Formula; Symmetry; Theory; Density-of-states mass of conduction electrons [mₑ]; Effective DOS Nc (T = 300 K) [per cm³]; Energy separation to the next conduction band of the same spin [eV]; Effective mass of a hole (m*h) [mₑ]; Hole density-of-states effective mass [mₑ]; Valence band effective density of states Nv at room temperature [per cm³]
MgMnO2; P21/m; r2SCAN+U; 0.35; 5.2e+18; 1.08; 4.2; 8.6; 6.4e+20